First-principles data

Calculations on Ni₃Sn(100) surface in #139 (5.6-Å-thick slab) with LDA yield an electron work function of 4.80 eV. With HSE06, we obtain for MgPtNiAl(110) surface in #216 (12.8-Å-thick slab) an electron work function of 4.45 eV. Calculations on ZrFeNiSi₂(100) surface in #119 (5.6-Å-thick slab) with PBEsol yield an electron work function of 4.61 eV. With r²SCAN, we obtain for the (001) surface of Ti6Co5Cu in Immm (6.3 Å film) (remark: doubtful) an electron work function of 4.22 eV.